Crystal & Symmetry & Theory & Volume [Å³ per atom] \\
\hline
monoclinic Rb3U2Ge2O11 & P21/c & r²SCAN+U & 18 \\